crystal	case	theory	calculated smallest direct gap [eV]
WS2	sheet, two layers, parallel, S over W	PW91	1.847
tungsten ditelluride	atomically thin sheet, bilayer, parallel stacking, Te over Te	rev-vdW-DF2	1.100